r2SCAN+rVV10 on rescaled rev-vdW-DF2 geometries predicts that the Si adatom on the Al-terminated NiAl(100) surface (Si coverage 1.5 atoms/nm², lowest-energy site) (remark: the same calculation in rev-vdW-DF2 missed its lab check on pure metals; the clean slab may be magnetic) has an adsorption energy of Si w.r.t. the bulk Si chemical potential, negative if exothermic of -0.91 eV.
rev-vdW-DF2//r2SCAN+rVV10 predicts that the reaction As4(g) → As4* (adsorption of a growth species) on bare InAs(111)B-(2×2) (periodic surface cell, 1.92 nm²) (remark: not checked against measurements) has an adsorption energy E_ads (negative if bound) of -0.53 eV.